Task: estimate the RPBE + transition-state theory with r²SCAN vibrations result for RhSi (Pnma) (stoichiometric crystal) (remark: the same calculation in r2SCAN missed its lab check on diffusion in compounds; a lower path may exist).
Answer: Arrhenius activation energy at 300 °C of the net-transport (not tracer) diffusivity of Si (along b) 2.79 eV, log10 of the net-transport (not tracer) diffusivity of Si in cm²/s at 100 °C (along b) -39.0, log10 of the net-transport (not tracer) diffusivity of Si in cm²/s at 300 °C (along b) -25.9 and log10 of the net-transport (not tracer) diffusivity of Si in cm²/s at 400 °C (along b) -22.2

Task: estimate the LAK on r²SCAN geometries result for an O atom (bonded to 2 Ga and 1 Zn; 3.70 Å from the defect) at interstitial H (charge -1; as a hydroxyl; nearest metals Zn at 2.5 Å, In at 2.7 Å, Ga at 2.8 Å, In at 2.8 Å and In at 3.0 Å) in amorphous phase of In-Ga-Zn-O with 1:3:2 cation stoichiometry (remark: such values missed their lab check; a learned potential made the glass; metals trap two of the electrons, and in HSE06 such forms are almost never as stable as charge +1; includes a lasting rearrangement of the glass).
Answer: quadrupole coupling C_Q of ¹⁷O 4.96 MHz

Q: What does HISS give for an N vacancy near the interface of Si3N4 on Si(001) (2.1 Å into the amorphous Si3N4 from interface 1, total charge +1, reaction: among the atoms of the N vacancy + H2, a step that breaks Si-Si and H-H and forms Si-H and Si-H) (remark: one path at one site in one model; a more direct path may be much lower; not checked against measurements)?
A: The forward barrier is 1.15 eV and the reverse barrier is 2.63 eV.

Q: What does r²SCAN-D4//ωB97X-D3(BJ) give for the gas-phase electron-impact dissociative ionization AsH$_{2}$(CF$_{3}$) + e⁻ → CF$_{3}$⁺ + AsH$_{2}$ + 2e⁻ (remark: not checked against measurements)?
A: The thermochemical threshold energy at 0 K is 11.65 eV.

Task: estimate the ωB97M-V/C-PCM//B3LYP-D4 result for the Ti(OH)$_{3}$-NHTi(OH)$_{3}$ + HBr reaction in water (Ti–N cleavage, cluster model of an oxidized Ti nitride surface) (with 3 extra waters treated explicitly, 1 mol L⁻¹ preassembled etchant, metal first coordinates the incoming group) (remark: this method missed its lab check; the vibrations don't confirm a saddle; includes the metal's uptake of water; the metal may hold too few waters; forms with a further bridge, which can be much lower, were left out).
Answer: Gibbs energy of the first transition state relative to the separated reactants (Ti-Br forms, 25 °C) -51.7 kJ/mol

Task: estimate the r²SCAN ΔSCF on r²SCAN+rVV10 geometries result for a surface Co atom (bonded to 9 Co, and to C of the adsorbate; 0.1 Å above the adsorbate-free surface's top heavy atom; one of 2 alike) beside reacted AlEt3 (split into C4H10Al (on Co) and C2H5 (on Co)) on pristine cobalt (0001) substrate (coverage = 1.19/nm2) (remark: its lab check passed, but had no case like this; its calibration, in a metal, may not carry over; other products may be lower; about the mean of a spin-split line).
Answer: core-level Co 2p3/2 binding energy (from the Fermi level, calibrated to one measured line) 778.39 eV

Task: estimate the r²SCAN on HSE06 geometries result for a defect pair of a vacant nitrogen site and a hydrogen interstitial (Va$_{\mathrm{N}}$–H$_{\mathrm{i}}$) in GaN (charge +1, spin 1/2, about Cs symmetry, nucleus: Ga with 1 H at 1.79 Å and 3 N at 1.90 to 1.91 Å, 3.46 Å from the atom with the most spin) (remark: this charge is never the stable one; the isotropic part lacks core polarization; in a test radical the isotropic part was over 25% off the all-electron value).
Answer: isotropic ⁶⁹Ga hyperfine coupling a 107 MHz and axial ⁶⁹Ga hyperfine coupling b (A∥ = a + 2b) 9.42 MHz

Task: estimate the PBE0-D3(BJ)//ωB97X-D3(BJ) result for the BBr$_{2}$ + Br⁺ + 2e⁻ channel in the electron ionization of gas-phase BBr$_{3}$ (remark: not checked against measurements).
Answer: thermochemical threshold energy at 0 K 15.94 eV